When Ta4Nb2Al7 [R3m] is calculated with r2SCAN, the density is 8.693 g/cm³, the mean distance to the nearest neighbour is 2.633 Å, the lattice constant a is 5.130 Å, the lattice constant c is 27.62 Å, the mean distance from Ta to its 8 nearest neighbours is 2.862 Å and the mean distance from Nb to its 8 nearest neighbours is 2.943 Å. We ran r2SCAN on Co4Ni2Al9 [R3] and found that its density is 4.932 g/cm³, its mean distance to the nearest neighbour is 2.407 Å, its lattice constant a is 6.905 Å, its lattice constant c is 14.58 Å, its mean distance from Co to its 11 nearest neighbours is 2.515 Å and its mean distance from Ni to its 11 nearest neighbours is 2.529 Å.